First-principles data

formula & symmetry & system & functional & remark & result \\
\hline
ZrSi2 & Cmcm & randomly placed interstitial O atoms, 2.9 per 100 lattice sites & LDA on PBEsol geometries & - & Fermi-level DOS per atom 0.25 states/(eV atom) \\
thermal ALD of Ir on Ir(111) from Ir(Me-amd)(CO)2, then HCHO & - & doses: 10 Pa for 2 s then 100 Pa for 10 s, with 5 s purges, Me-amd: N,N'-dimethylacetamidinate & a mean-field microkinetic model on rev-vdW-DF2 (worse than guessing on published processes) & this model missed its lab check; the model has no sink for the precursor's carbon, so any that stays limits growth; by-products leave only because the model's crowding weakens their binding; self-limited growth, with solid C favoured; growth that counts as self-limited may still rise with the dose & net GPC (Ir, 300 °C) 18 atoms/nm² \\